Calculated properties

crystal & symmetry & system & theory & remark & result \\
\hline
H migration toward the surface in the Mo/Si-terminated tetragonal MoSi$_2$(110) slab & - & H coverage 1.9 nm⁻², lowest-energy subsurface site (depth ≤ 2.15 Å) → lowest-energy adsorption site, no tunneling correction & rev-vdW-DF2 + harmonic transition-state theory & not checked against measurements & log10 of the rate constant in s⁻¹ (200 °C) 11.1; log10 of the rate constant in s⁻¹ (300 °C) 11.5; log10 of the rate constant in s⁻¹ (400 °C) 11.7 \\
ZB gallium arsenide & - & Ti$_{\mathrm{i}}$ defect, net spin moment: 2 μB for charge +2, 3 μB for charge +1 & DFT-HSE06 & such values missed their lab check & emission width at 0 K (electron capture at charge +2) 0.11 eV; emission width at 0 K (hole capture at charge +1) 0.11 eV \\
the reaction Ir(CH2CHCH2)(CO)3(g) + 1/4 N2H4(g) → Ir(s) + 3/2 C2H2(g) + 3 CO(g) + 3/2 H2(g) + 1/4 N2(g) & - & - & r²SCAN+rVV10//rev-vdW-DF2 & this method missed its lab check, putting depositions too far uphill & electronic reaction energy 5.67 eV; reaction free energy with each gas at 1 bar (200 °C) 1.76 eV; reaction free energy with each gas at 1 bar (300 °C) 1.07 eV; reaction free energy with each gas at 1 bar (400 °C) 0.38 eV \\
argutite (germanium dioxide) & - & Mn$_{\mathrm{Ge}}$ defect, charge -1, spin 2, about D2h symmetry, nucleus: Ge with 6 O at 1.85 to 1.93 Å, 2.86 Å from the atom with the most spin, mean of 2 alike & r²SCAN on HSE06 geometries & - & quadrupole coupling eQVzz/h of ⁷³Ge -21.1 MHz; net spin on the atom (in its Voronoi cell) 0.006 electrons \\
hexagonal lanthanum oxide & P-3m1, #164 & Au$_{\mathrm{La}}$ defect & DFT-r2SCAN & - & distance from the Au atom to its nearest neighbour, O (charge +4) 2.06 Å; displacement of the Au atom from the lattice site (charge +4) 0.22 Å; distance from the Au atom to its nearest neighbour, O (charge +3) 1.99 Å; displacement of the Au atom from the lattice site (charge +3) 1.08 Å; distance from the Au atom to its nearest neighbour, O (charge +2) 1.99 Å; displacement of the Au atom from the lattice site (charge +2) 1.07 Å \\
monoclinic HfO2 & P21/c & N on O's site next to Sc on Hf's site, charge -1, spin 1/2, on the O site with 4 Hf at a mean 2.20 Å, about C1 symmetry, nucleus: O with 4 Hf at 2.12 to 2.29 Å, 2.61 Å from the atom with the most spin & DFT-HSE06 & this charge is never the stable one & principal ¹⁷O hyperfine value (smallest in size) -6.36 MHz; principal ¹⁷O hyperfine value (middle in size) -6.45 MHz; principal ¹⁷O hyperfine value (largest in size) -19.2 MHz; core-polarization part of the isotropic ¹⁷O hyperfine coupling 3.21 MHz \\
aqueous cleavage of the Ge-O bond of Ge(GeH3)3-OH (a cluster model of germanium) by F⁻ & - & plus 3 explicit H2O, etchant conc. 1 M, proceeding associatively on a path other than the lowest found & LC-ωPBE-D3(BJ)/SMD//B3LYP-D4 & this method missed its lab check; rough, as a constrained structure stands in for a saddle & Gibbs energy barrier at 25 °C (largest rise from the reactants or any minimum reached first) 93.7 kJ/mol \\
B1 magnesium oxide & - & Ga$_{\mathrm{Mg}}$ defect, net spin moment: 1 μB for charge 0, 0 μB for charge -1 & DD-r²SCAN & one charge is never the lowest (negative U) & mass-weighted displacement ΔQ between the charge states (0/-1) 1.51 amu^½ Å; largest displacement of an atom between the charge states (0/-1) 0.14 Å \\
a-InGaZnO (In:Ga:Zn = 1:4:1) & - & H atom (neighbours Zn at 1.71 Å (which has 3 O), Zn at 1.79 Å (4 O), In at 2.32 Å (5 O); nearest O at 2.61 and 2.64 Å) at an O vacancy holding one H (charge +1; as H on metal; the missing O was bonded to 1 In, 1 Ga and 2 Zn; nearest metals Zn at 1.9 Å, Zn at 1.9 Å, In at 2.2 Å, Ga at 2.5 Å and Ga at 3.6 Å) & LAK on r²SCAN geometries & such values missed their lab check, which had only other elements; a learned potential made the glass & quadrupole coupling C_Q of ²H -0.039 MHz; field-gradient asymmetry η 0.39 \\
TaSi$_2$ (tantalum disilicide) & P6$_2$22, #180 & solute Re atoms, chemical potentials bounded by the elemental phases or spontaneous vacancy formation, competing compounds not considered & optB86b-vdW on r²SCAN geometries & the same calculation in r2SCAN missed its lab check; this route is in doubt & equilibrium activation energy of diffusion by Ta vacancies, from its most stable site (Ta-rich) 8.39 eV; equilibrium activation energy of diffusion by Ta vacancies, from its most stable site (Si-rich) 7.03 eV \\
ZnInGaO$_4$ (indium gallium zinc oxide) & R3m, #160 & Mn$_{\mathrm{In}}$ defect, ordered cell, q = +1, 3 unpaired spins, no phonon-electron scattering, isotropic average & PBEsol (partly with r²SCAN force constants) + T-matrix and Boltzmann transport & the same calculation in r2SCAN missed its lab check on dopants that give free carriers; the defect's scattering is probably a little low; leaves out scattering by the defect's spin or reorientation; the change in the bonds probably reaches beyond the atoms calculated; the real, disordered material conducts heat much less well & threshold defect concentration (lowering the lattice thermal conductivity at 300 K by 10%) 9.3e+19 cm⁻³ \\
OH/H-terminated Si(100)-(2×1) (one of each per dimer, all OH on the same side of the dimer row) & - & O atom (in a molecule with no bond to the surface; bonded to H and O; accepting an H bond from O, donating an H bond to O; one of 2 alike) of intact adsorbed H2O2, surface coverage 0.85 nm⁻² & HSE06 ΔSCF on r²SCAN+rVV10 geometries & not checked against measurements; the surface is metastable, as it has a lower form; at best metastable, as a reacted form is lower; less sure, as electrons probably drifted into a level that the hole pulls down; a charge-transfer final state, so the main line may lie higher & core-level O 1s binding-energy shift (relative to O bonded to H and O in gaseous H2O2) -2.94 eV \\
a-InGaZnO (In:Ga:Zn = 1:2:1) & - & O atom (bonded to 2 Ga and 1 Zn; 3.49 Å from the defect) at interstitial H (charge -1; as a hydroxyl; nearest metals Zn at 2.3 Å, Zn at 2.4 Å, Ga at 2.6 Å, Zn at 2.8 Å and Ga at 3.1 Å) & DFT-r2SCAN & such values missed their lab check; a learned potential made the glass; metals trap two of the electrons, and in HSE06 such forms are almost never as stable as charge +1 & quadrupole coupling C_Q of ¹⁷O 4.06 MHz; field-gradient asymmetry η 0.89 \\
amorphous SiO2 with 4.1 OH per nm² & - & band of the Si-O stretch of OH bonded to Si (mixed with the bend of OH bonded to Si; motion of the slab's own bonds; the lower in wavenumber of 2 such; one mode per cell) at the reacting site after the step O-H* + SiCl4 → O-SiCl3* + HCl, 1.5 nm² cell & r²SCAN+rVV10 & not checked against measurements; one small patch, and a learned potential made the glass; the product may have lower forms & infrared intensity (per cell, field normal to the surface) 65 km/mol \\
bare Ru(0001) & - & ordered monolayer of the sulfonic acid C6H6O3S (R-SO3H → RSO3* + ½ H2, R = phenyl), 3.17 molecules per nm², 1 per cell & rev-vdW-DF2 & this kind of calculation missed its lab check; such changes were mostly too negative & change in work function on coating -2.70 eV \\
thermal ALD of RuAl on Al-terminated RuAl(100) from Ru(EtCp)2, then Al(CH3)2Cl, then H2 & - & doses: 10 Pa for 2 s then 100 Pa for 10 s then 100 Pa for 10 s, with 5 s purges & a mean-field microkinetic model on rev-vdW-DF2 (worse than guessing on published processes) & this model missed its lab check; depends on steps whose barriers are unknown; the model has no sink for the precursor's carbon, so any that stays limits growth; no growth of RuAl, with solid C favoured; that may be false, as this functional puts deposition too far uphill & net Al growth per cycle (200 °C) 0.018 atoms/nm²; net Ru growth per cycle (200 °C) 0.00 atoms/nm² \\
4H-silicon carbide & - & C$_{\mathrm{i}}$–C$_{\mathrm{i}}$ complex, net spin moment: 0 μB for charge +2, 1 μB for charge +1 & DD-r²SCAN & - & mass-weighted displacement ΔQ between the charge states (+2/+1) 0.77 amu^½ Å; largest displacement of an atom between the charge states (+2/+1) 0.10 Å \\
titanium-doped α-Ga$_2$O$_3$ (R-3c), 3.12% Ga-site substitution, 1.3×10²¹ cm⁻³ & - & neutral dopants repeated periodically, r2SCAN lattice constants of the undoped host, site symmetry 1, SOC neglected & TASK on r²SCAN geometries & not checked against measurements; another form is close in energy, and other methods may prefer it & mean energy of the lowest majority-spin Ti d level in the conduction band (above the valence band edge) 5.25 eV; bottom of the lowest majority-spin Ti d level in the conduction band (above the valence band edge) 5.17 eV; top of the lowest majority-spin Ti d level in the conduction band (above the valence band edge) 5.39 eV; filling of the lowest majority-spin Ti d level in the conduction band 0.0 %; share on Ti of the lowest majority-spin Ti d level in the conduction band 86 % \\
N incorporated interstitially just under the mixed Si–Ti termination of TiSi(210) & - & axes b < c < a, the most weakly bound atom of an adsorbed layer of 5.1 N atoms/nm² (5 per cell), with the others left on the surface, most stable site 2.15 to 4.3 Å deep & rev-vdW-DF2 & - & largest displacement of a host atom (in the cell, from all its N atoms together) 0.36 Å; strain energy of the host lattice (in the cell, from all its N atoms together) 1.87 eV \\
neutral aqueous hydrolysis of Cd(OH)(H$_2$O)$_2$–TeH (a cluster mimicking CdTe) at the Cd–Te bond & - & hydrolysis in pure water, 3 additional explicit water molecules & LC-ωPBE-D3(BJ)/SMD//B3LYP-D4 & this method missed its lab check; the metal has fewer neighbors than in many solids, so may react far more easily than its film; the metal may hold too few waters; ωB97M-V's barriers on metals are below measured ones & Gibbs energy barrier at 25 °C (largest rise from the reactants or any minimum reached first) 56.7 kJ/mol; log10 of the Eyring rate per bond in s⁻¹ (25 °C, in pure water) 2.9 \\
bare Ta(110) substrate & - & ordered monolayer of the sulfonic acid C6H6O3S (R-SO3H → RSO3* + ½ H2, R = phenyl), 3.72 molecules per square nanometre, with 2 in the computational cell & rev-vdW-DF2 & a ring has leant over, and binds through its carbons & mean number of bonds to the surface 7 per molecule; mean bond length from the molecule's O to the surface's Ta 2.19 Å; mean bond length from the molecule's C to the surface's Ta 2.39 Å \\
wurtzite GaN & P63mc & vacancy of Ga next to interstitial F, net spin 0 μB at charge -2 and 1 μB at charge -3 & DFT-HSE06 & a lower electronic state was found; one charge is never the lowest (negative U); one vibration describes it poorly; from an extrapolated curve; such barriers missed their lab check, and real ones can be far lower & Marcus capture barrier (electron capture at charge -2) 0.69 eV \\
adsorbate-free Mo(110) & - & band of the rock of CH3 bonded to three Mo (mixed with the Mo-C stretch of CH3 bonded to three Mo; the lower in wavenumber of 2 such; one mode per cell) at the reacting site after the step InMe3 → InMe2* + Me*, A$_{cell}$ = 1.1 nm² & rev-vdW-DF2 & such values missed their lab check in r2SCAN+rVV10; the product may have lower forms & harmonic wavenumber 429 cm-1 \\
bare cubic TaN(100), distorted & - & surface Ta atom (bonded to 5 N, and to Si of the adsorbate; 0.6 Å below the adsorbate-free surface's top heavy atom) beside intact adsorbed SiCl4, coverage 0.65 per nm² & r²SCAN on r²SCAN+rVV10 geometries & the thin slab distorts; the surface is metastable, as it has a lower form; partly dissociated, with a bond stretched by over 18%; at best metastable, as a reacted form is lower & Bader charge of Ta (ground state) 1.80 e; Bader charge of Ta (with the core hole, counting its charge) 1.28 e \\